LiBe₂AlO₄ [R3m, #160] by DFT (r2SCAN) -> modulus of rigidity 138 GPa, Young's modulus E 331 GPa
hexagonal Mn₅Ge₃ [P6₃/mcm, #193] by DFT-PBEsol -> modulus of rigidity 24 GPa, Young's modulus E 68 GPa
TiNb₄Te₂S₆ [P6₃/mmc, #194] by DFT (r2SCAN) -> modulus of rigidity 62 GPa, Young's modulus E 146 GPa
Mn₅Pd₄Sn₃ [I4/mmm, #139] by DFT (r2SCAN) -> modulus of rigidity 26 GPa, Young's modulus E 73 GPa
KMnTe₂ [I4̄m2, #119] by DFT (r2SCAN) -> modulus of rigidity 9 GPa, Young's modulus E 23 GPa
RbPbCl3 [P63/mmc] by r2SCAN+rVV10 -> modulus of rigidity 3 GPa, Young's modulus E 9 GPa
γ-phosphorus(V) nitride [Imm2, #44] by DFT (r2SCAN) -> modulus of rigidity 129 GPa, Young's modulus E 299 GPa
Mo₂OF₄ [Cc, #9] by r2SCAN+U -> modulus of rigidity 28 GPa, Young's modulus E 74 GPa